* C_O near the a-Al2O3/bixbyite In2O3(001) interface, distance to interface 1: 2.5 Å, bixbyite In2O3 side: TASK (remark: one site in one model; a metastable level in HSE06; includes a wider rearrangement of the stack; the same calculation in HSE06 missed its lab check) thermodynamic charge transition level ε(+4/+3) above the valence-band maximum of bixbyite In2O3 2.63 eV, thermodynamic charge transition level ε(+3/+2) above the valence-band maximum of bixbyite In2O3 0.45 eV